DFT results

PBE gives orthorhombic ordered Ge₀.₅Si₀.₅O₂ (space group P2₁2₁2, #18) (under 8 GPa) a lattice constant a of 4.198 Å, a lattice constant b of 4.658 Å, a lattice constant c of 5.214 Å, a density of 5.365 g/cm³, a mean distance to the nearest neighbour of 1.810 Å and a shortest distance from Si to its first shell of neighbours of 1.782 Å.

PBEsol predicts that cubic BaSrCr₂O₆ (space group Fm-3m, #225) (biaxially strained by +2% in the (001) plane) has a volume of 11.6 Å³ per atom.

HSE06@PBE gives pyrite-type CdSe₂ a calculated smallest direct gap of 1.722 eV.

AM05 gives NbCo (space group Pm-3m) a density of states within about 0.4 eV of the Fermi level of 1.273 states/eV per atom and a largest spin moment on one atom of 1.017 μB.